Simulation summary

| Compound | Space group | Case | Functional | Remark | Electron band mass [mₑ] |
|---|---|---|---|---|---|
| Pb2HfTiO6 | P4mm | - | GGA-PBEsol | doubtful | 0.94 |
| rhombohedral ordered Hg0.5Zn0.5SnO3 | R3 | +2.4% biaxial strain parallel to (0001) | optB88-vdW | doubtful: the gap is so narrow that the bands may be inverted | 0.09 |
| trigonal ordered ZrS0.5Se1.5 | P3m1 | - | rev-vdW-DF2 | doubtful: the gap is so narrow that the bands may be inverted | 0.46 |
| orthorhombic ordered Mg0.75Zn0.25F2 | Pmmm | - | GGA-PBE | - | 0.56 |
| trigonal ZnSiN2 | P3m1 | - | GLLB-SC | - | 0.25 |
| rhombohedral Mg6ZnO7 | R-3m | +2% [11-20] uniaxial strain, lateral dimensions fixed | GGA-PBEsol | - | 0.40 |
| hexagonal ordered Sn1.5Ge1.5N4 | P-6 | - | GGA-PBE | - | 0.18 |
| wurtzite MgTe | P63mc | -1.5% biaxial strain in the (10-10) plane | GGA-PBE | - | 0.17 |
| orthorhombic YGa2N3 | Cmcm | - | GGA-PBE | - | 0.15 |
| rhombohedral Rb2PbSeSO6 | R-3m | in the Rb2CdSeSO6 lattice | GGA-PBE | - | 0.48 |
| cubic ordered Mg0.5Cd0.5In2O4 | F-43m | in the MgCdGa4O8 lattice | GGA-PBE | - | 0.26 |
| hexagonal AlB3P4 | P-6m2 | - | PBE+D3(BJ) | - | 0.31 |
| rhombohedral Ge3Si11 | R3m | -0.5% uniaxial deformation along [0001] | GFN1-xTB (tight binding) | - | 0.34 |
| monoclinic ordered Sn0.5Ge0.5Se0.25Te0.75 | Pm | - | LDA | doubtful: the gap is so narrow that the bands may be inverted | 0.18 |
| GeSb2Se2Te2 | - | sheet, -2% in-plane uniaxial strain perpendicular to the shortest lattice vector | rVV10 | doubtful | 0.13 |
| tetragonal ordered SrZr0.5Hf0.5O3 | P4/mmm | external pressure of 16 GPa | revPBE | - | 0.46 |
| monoclinic ordered ScIn0.5Ga0.5O3 | Cm | +1.5% [010] uniaxial strain, lateral dimensions fixed | GGA-PBE | - | 0.44 |
| orthorhombic KScZr2O6 | Amm2 | - | GGA-PBEsol | - | 1.47 |
| NiWO4 | P2/c | - | r²SCAN | - | 1.02 |
| trigonal ordered In0.5Ga0.5N | P3m1 | -3% biaxial strain parallel to (11-20) | r²SCAN | - | 0.10 |
| B-Ta2O5 | - | +2.4% biaxial strain parallel to (001), zero out-of-plane strain | GGA-PBEsol | - | 1.27 |
| Ga7AlN8 | Cm | - | GLLB-SC | - | 0.20 |
| rhombohedral TiSiC2 | R3m | - | r²SCAN | - | 0.74 |
| tetragonal Ba3ZrTi2O9 | P4/mmm | - | r²SCAN | - | 0.70 |
| CdSiAs2 | I-42d | on the lattice of ZnSiAs2 | r²SCAN | doubtful | 0.31 |
| rhombohedral ordered In1.5Ga0.5O3 | R3 | -1.5% biaxial strain parallel to (0001) | RPBE | - | 0.18 |
| YAlN2 | R-3m | - | GGA-PBEsol | - | 0.31 |
| orthorhombic HfGe3O8 | Immm | - | GGA-PBEsol | - | 0.26 |
| rhombohedral ordered Mg0.5Zn0.5Si0.5Ge0.5O3 | R3 | +3% biaxial strain parallel to (0001), zero out-of-plane strain | r²SCAN | - | 0.31 |
| monoclinic ordered Mg0.25Cd0.25Zn0.5Te | Pm | -2.25% biaxial strain parallel to (001), zero out-of-plane strain | PBE+D3 | - | 0.11 |
| tetragonal Bi2VAsO8 | I-4 | +1.6% biaxial strain parallel to (110), zero out-of-plane strain | GGA-PBEsol | doubtful | 2.39 |
| orthorhombic ordered RbCaCl2.5Br0.5 | Cmmm | - | r²SCAN | - | 0.42 |